r²SCAN predicts that amorphous SiO2/largely crystalline HfO2 with an oxide layer whose cations are 50% Ga and 50% Lu (remark: a learned potential made the glass) has a threshold voltage shift of 0.022 V, an added thickness of 2.276 Å and an energy per cation relative to the crystalline oxide of 0.212 eV.
r²SCAN predicts that amorphous SiO2/largely crystalline HfO2 with an oxide layer whose cations are 50% P and 50% U (remark: a learned potential made the glass) has a threshold voltage shift of -0.467 V, an added thickness of 4.075 Å and an energy per cation relative to the crystalline oxide of -0.340 eV.